DFT results

formula  symmetry  case  functional  remark  result
zinc-blende hafnium(IV) carbide  -  -1.5% axial strain in the [001] direction  GGA-PBE  -  strain energy E_s 0.364 meV atom⁻¹; axial stress under uniaxial loading (tensile positive) -0.358 GPa
YScIn2N4  P2/m  +1% axial strain in the [100] direction  MACE-MPA-0 (machine-learned potential)  -  strain energy E_s 0.699 meV atom⁻¹; axial stress under uniaxial loading (tensile positive) 1.692 GPa
CuPt-ordered InGaSb2  R3m  +2% uniaxial strain along [0001]  PBE+D3(BJ)  -  strain energy E_s 2.895 meV atom⁻¹; axial stress under uniaxial loading (tensile positive) 1.492 GPa
Mn3Fe5  Cmm2  applied [100]–[001] shear of +2.25%  MEAM (force field)  -  strain energy E_s 1.665 meV atom⁻¹; shear stress component 1.986 GPa
WSiC2  P3m1  -1.2% biaxial strain in the (10-10) plane  PET-MAD-S 1.6 (machine-learned potential)  -  strain energy E_s 4.599 meV atom⁻¹; average in-plane stress (tensile positive) -5.411 GPa
Sr2HfTiO6  Amm2  +3% biaxial strain in the (100) plane  r²SCAN  -  strain energy E_s 17.80 meV atom⁻¹; average in-plane stress (tensile positive) 6.620 GPa
YGa3O6  R3  biaxially strained by -1% in the (0001) plane  r2SCAN+D3(BJ)-ATM  -  strain energy E_s 2.839 meV atom⁻¹; average in-plane stress (tensile positive) -4.381 GPa
Zr6NbN7  R-3m  biaxially strained by -1.5% in the (0001) plane  MACE-MPA-0 (machine-learned potential)  -  strain energy E_s 6.502 meV atom⁻¹; average in-plane stress (tensile positive) -5.840 GPa
CuCr4AlTe8  F-43m  +2.4% axial strain in the [110] direction  MACE-MPA-0 (machine-learned potential)  -  strain energy E_s 2.554 meV atom⁻¹; axial stress under uniaxial loading (tensile positive) 1.331 GPa
Pt4GeSi3  Pm  -3.6% equibiaxial strain in (100), other strain components zero  SevenNet-l3i5 (machine-learned potential)  -  strain energy E_s 43.12 meV atom⁻¹; average in-plane stress (tensile positive) -13.40 GPa
RbAu3PI  P3m1  applied [11-20]–[0001] shear of +1.5%  LDA  doubtful: it relaxed to a cell whose proportions differ from the given one's by over 8%  strain energy E_s 0.281 meV atom⁻¹; shear stress component 0.223 GPa
hafnium dioxide (HfO2)  P42/nmc  -2% axial strain in the [001] direction  GGA-PBEsol  -  strain energy E_s 4.914 meV atom⁻¹; axial stress under uniaxial loading (tensile positive) -7.088 GPa
InGaN2  P-4m2  +2% strain along [100], no Poisson relaxation  GGA-PBE  -  strain energy E_s 4.261 meV atom⁻¹; axial stress under uniaxial loading (tensile positive) 4.933 GPa
SiSn  P3m1  -1.5% equibiaxial strain in (0001), other strain components zero  SevenNet-l3i5 (machine-learned potential)  -  strain energy E_s 4.315 meV atom⁻¹; average in-plane stress (tensile positive) -1.708 GPa
ScSnSe2I  I-4m2  +3% axial strain in the [001] direction  LDA  -  strain energy E_s 5.403 meV atom⁻¹; axial stress under uniaxial loading (tensile positive) 1.859 GPa
Ti4AlN3 MAX phase  -  biaxially strained by +1% in the (0001) plane  GGA-PBEsol  -  strain energy E_s 3.186 meV atom⁻¹; average in-plane stress (tensile positive) 4.673 GPa